Calculated properties

At the DFT-r2SCAN level, a Ga atom (bonded to 4 O; 3.67 Å from the defect) at interstitial H (charge +1; as a hydroxyl; nearest metals Zn at 2.4 Å, Ga at 2.5 Å, Ga at 2.8 Å, Ga at 2.8 Å and Ga at 2.9 Å) in gallium zinc oxide (amorphous, 2 Ga per 1 Zn) (remark: such values missed their lab check; a learned potential made the glass; includes a lasting rearrangement of the glass) shows a quadrupole coupling C_Q of ⁷¹Ga of -11.7 MHz and a field-gradient asymmetry η of 0.59.
At the LAK on r2SCAN geometries level, a Ga atom (with a share of the trapped electrons; neighbours O at 1.94, 2.01 and 2.07 Å; nearest metal Zn at 2.46 Å; 1.85 Å from the defect) at an O vacancy holding one H (charge -1; as H on metal; the missing O was bonded to 1 In, 1 Ga and 1 Zn; nearest metals Zn at 1.7 Å, Ga at 1.9 Å, In at 2.6 Å, Ga at 3.0 Å and Ga at 3.4 Å) in amorphous multicomponent oxide with In, Ga and Zn cations in a mole ratio of 1:2:1 (remark: such values missed their lab check; a learned potential made the glass; it may ionize in a larger cell; metals trap two of the electrons, and in HSE06 such forms are almost never as stable as charge +1) shows a quadrupole coupling C_Q of ⁷¹Ga of -30.6 MHz and a field-gradient asymmetry η of 0.39.
At the HSE06 on r2SCAN geometries level, a Ga atom (bonded to 4 O; 2.45 Å from the defect) at interstitial H (charge -1; as H on metal; nearest metals Ga at 1.5 Å, Ga at 2.5 Å, Ga at 2.8 Å, Ga at 2.9 Å and Ga at 2.9 Å) in gallium zinc oxide (amorphous, 5 Ga per 1 Zn) (remark: such values missed their lab check; a learned potential made the glass; usually not the lowest form at this charge; includes a lasting rearrangement of the glass) shows a quadrupole coupling C_Q of ⁷¹Ga of -21.2 MHz.
At the LAK on r2SCAN geometries level, a Ga atom (neighbours O at 1.95, 1.96, 1.98 and 2.12 Å; H at 1.55 Å; nearest metal Ga at 2.82 Å; 1.55 Å from the defect) at interstitial H (charge -1; as H on metal; nearest metals Ga at 1.5 Å, Zn at 2.1 Å, Ga at 2.7 Å, Zn at 2.9 Å and Ga at 3.1 Å) in gallium zinc oxide (amorphous, 1 Ga per 1 Zn) (remark: such values missed their lab check; a learned potential made the glass; usually not the lowest form at this charge; includes a lasting rearrangement of the glass) shows a quadrupole coupling C_Q of ⁷¹Ga of -36.0 MHz and a field-gradient asymmetry η of 0.18.
At the r2SCAN with semicore states level, a Ga atom (bonded to 5 O at 1.85 to 1.97 Å) in amorphous multicomponent oxide with In, Ga and Zn cations in a mole ratio of 1:4:1 (defect-free, quenched sample 4) (remark: such values missed their lab check; a learned potential made the glass) shows a quadrupole coupling C_Q of ⁷¹Ga of 14.2 MHz.
According to LAK on r2SCAN geometries, a Ga atom (bonded to 5 O; 3.77 Å from the defect) at interstitial H (charge +1; as a hydroxyl; nearest metals Ga at 2.3 Å, Ga at 2.6 Å, Ga at 2.8 Å, Ga at 2.8 Å and Ga at 2.8 Å) in indium gallium oxide (amorphous, 1 In per 5 Ga) (remark: such values missed their lab check; a learned potential made the glass; the sign means little, as η is near 1) has a quadrupole coupling C_Q of ⁷¹Ga of 21.6 MHz.
According to LAK on r2SCAN geometries, a Ga atom (bonded to 5 O at 1.84 to 2.24 Å) in indium gallium oxide (amorphous, 1 In per 1 Ga) (defect-free, quenched sample 5) (remark: such values missed their lab check; a learned potential made the glass) has a quadrupole coupling C_Q of ⁷¹Ga of -16.8 MHz.
At the LAK on r2SCAN geometries level, a Ga atom (neighbours O at 1.89, 1.91, 1.91, 1.96 and 2.05 Å; nearest metal Ga at 2.86 Å; 2.16 Å from the defect) at an O vacancy (charge +2; the missing O was bonded to 4 Ga; nearest metals Ga at 2.1 Å, Ga at 2.2 Å, Ga at 2.3 Å, Ga at 2.5 Å and Ga at 3.4 Å) in amorphous Ga2O3 (remark: such values missed their lab check; a learned potential made the glass) shows a quadrupole coupling C_Q of ⁷¹Ga of 14.9 MHz and a field-gradient asymmetry η of 0.51.
At the DFT-r2SCAN level, a Ga atom (neighbours O at 1.82, 1.83, 1.90 and 1.97 Å; nearest metal Ga at 2.82 Å; 1.86 Å from the defect) at an O vacancy (charge +2; the missing O was bonded to 1 In and 2 Ga; nearest metals Ga at 1.9 Å, Ga at 2.1 Å, In at 2.1 Å, In at 3.3 Å and Ga at 3.5 Å) in amorphous In-Ga-Zn oxide (In:Ga:Zn = 3:2:1) (remark: such values missed their lab check; a learned potential made the glass; includes a lasting rearrangement of the glass) shows a quadrupole coupling C_Q of ⁷¹Ga of 24.3 MHz and a field-gradient asymmetry η of 0.33.
At the DFT-r2SCAN level, a Ga atom (bonded to 4 O; 2.94 Å from the defect) at an O vacancy holding one H (charge -1; as H on metal; the missing O was bonded to 4 In; nearest metals In at 2.1 Å, In at 2.2 Å, In at 2.3 Å, In at 2.4 Å and Ga at 2.7 Å) in indium gallium oxide (amorphous, 2 In per 1 Ga) (remark: such values missed their lab check; a learned potential made the glass; it may ionize in a larger cell; metals trap two of the electrons, and in HSE06 such forms are almost never as stable as charge +1) shows a quadrupole coupling C_Q of ⁷¹Ga of 21.0 MHz and a field-gradient asymmetry η of 0.19.
According to HSE06 on r2SCAN geometries, a Ga atom (bonded to 4 O; 3.38 Å from the defect) at an O vacancy holding two H (charge +2; as one H on metal and a hydroxyl; the missing O was bonded to 2 In and 2 Ga; nearest metals Ga at 1.9 Å, Ga at 2.4 Å, In at 2.5 Å, In at 3.0 Å and In at 3.4 Å) in amorphous multicomponent oxide with In, Ga and Zn cations in a mole ratio of 2:3:1 (remark: such values missed their lab check; a learned potential made the glass; the sign means little, as η is near 1) has a quadrupole coupling C_Q of ⁷¹Ga of -20.4 MHz.
At the LAK on r2SCAN geometries level, a Ga atom (bonded to 4 O; 3.15 Å from the defect) at an O vacancy (charge +2; the missing O was bonded to 2 In and 1 Zn; nearest metals Zn at 2.2 Å, In at 2.6 Å, In at 2.6 Å, Zn at 2.9 Å and In at 3.1 Å) in amorphous multicomponent oxide with In, Ga and Zn cations in a mole ratio of 3:1:2 (remark: such values missed their lab check; a learned potential made the glass) shows a quadrupole coupling C_Q of ⁷¹Ga of -10.1 MHz.